Calculated properties

Compound; Space group; Case; Method; Energy relative to the P3m1 order with 17% unlike pairs [meV/atom]
ZnMgO2; #156; P3m1 order with 33% unlike pairs; PBEsol; -3.953